Simulation summary

PBE predicts that Ni2PCl (P-4m2) has a volume of 16 Å³ per atom.